Calculated properties

1. the reaction Ti(N(CH3)2)2Cl2* → Ti(N(CH3)2)2Cl* + Cl* on Si-terminated C54-TiSi2(111) precovered with 8.8 Cl per nm², 1.36 nm² cell: harmonic transition-state theory on RPBE//rev-vdW-DF2 (remark: the surface itself rearranges; the layer rearranges into a lower form than its reference; the barrier may be too high, as the path starts above the reactants' lowest state; the saddle has no imaginary mode on a rigid slab; counts from the reactant's rearranged layer; the top may be too high, as its layer is in a higher form than the reactant's; the search may have missed a lower arrangement of the layer; may include a further rebuilding of the surface; may be too fast, as any rise to the separated fragments isn't counted; the reactant is unbound in this method, so this means little) log10(k1/s⁻¹), forward step, T = 200 °C -24.4, log10(k1/s⁻¹), forward step, T = 300 °C -18.3, log10(k1/s⁻¹), forward step, T = 400 °C -14.0
2. reaction Al(CH3CH(CH2)CH3)3* → Al(CH3CH(CH2)CH3)2* + CH3CH(CH2)CH3* on Al/Sc-terminated Al3Sc(111) precovered with 2.5 CH3CH(CH2)CH3 per nm², 2.03 nm² surface supercell: harmonic transition-state theory on r2SCAN+rVV10//rev-vdW-DF2 (remark: the same calculation in rev-vdW-DF2 missed its lab check on clean surfaces' barriers; may be too fast, as any rise to the separated fragments isn't counted) log10(k1/s⁻¹), forward step, T = 200 °C 8.1, log10(k1/s⁻¹), forward step, T = 300 °C 8.6, log10(k1/s⁻¹), forward step, T = 400 °C 9.0
3. decomposition of surface-bound MoOCl3 to surface-bound MoOCl2 and Cl on Mo(110) with 10.7 coadsorbed NH per nm², 1.12 nm² surface supercell: harmonic transition-state theory on optB88-vdW//rev-vdW-DF2 (remark: the same calculation in rev-vdW-DF2 missed its lab check on clean surfaces' barriers; the layer rearranges into a higher form than its reference, and a lower one may exist; it may split as it lands; may be too fast, as any rise to the separated fragments isn't counted) log10(k1/s⁻¹), forward step, T = 200 °C 8.6, log10(k1/s⁻¹), forward step, T = 300 °C 9.3, log10(k1/s⁻¹), forward step, T = 400 °C 9.7
4. reaction AlCpCl2* → AlCpCl* + Cl* on Al/Cu-terminated θ-CuAl2(101): harmonic transition-state theory on rev-vdW-DF2 (remark: this method missed its lab check on barriers) log10(k1/s⁻¹), forward step, T = 200 °C 12.1, log10(k1/s⁻¹), forward step, T = 300 °C 12.2, log10(k1/s⁻¹), forward step, T = 400 °C 12.4, log10 of the backward rate constant in site⁻¹ s⁻¹ at 300 °C and unit coverages 12.1, log10 of the reactive sticking coefficient at 300 °C 0.0